Calculated properties

crystal  space group  theory  calculated band gap E_g [eV]
In4C4PH12ClF12  F-43m  HSEsol  0.60